Simulation summary

Compound, Symmetry, System, Method, Result
gamma-selenious anhydride, "Pmc2₁, #26", "(001) biaxial strain, ε = -3%", r2SCAN+D3(BJ), average electron effective mass 1.64 m_e
Sn₂SiSSe₅, "P3m1, #156", -, DFT (LDA), theoretical band gap 0.1 eV